{"compound": "otherwise hydrogen-terminated 4H-SiC(000-1) surface with steps one bilayer high", "system": "reaction PH3(g) → PH2* + H* (dissociative adsorption) at two neighbouring atoms of a step's edge (bare Si and bare Si), lateral cell area of 2.62 nm²", "method": "rev-vdW-DF2//r2SCAN+rVV10", "remark": "not checked against measurements; a structure isn't fully relaxed; its electronic state is in doubt", "E_ads of the unreacted molecule (negative = bound) [eV]": -0.77, "reaction energy with the separated reactants as the zero of energy, to the product [eV]": -3.07}